Compound; Space group; System; Functional; Net magnetic moment [μB/atom]
intermetallic Nb5Cr4Fe(110) surface; P4/mmm, No. 123; d_slab = 4.3 Å; PBEsol; 0.56